DFT results

crystal & space group & theory & volume [Å^3/atom] \\
\hline
orthorhombic Y$_{7}$Pd$_{2}$Au & Cmc2$_{1}$, No. 36 & r2SCAN & 27.5 \\